First-principles data

At the MACE-MPA-0 (machine-learned potential) level, orthorhombic La₂MgPbO₅ (Immm) shows a lowest optical phonon at the zone centre (negative if imaginary) of -138.7 cm⁻¹.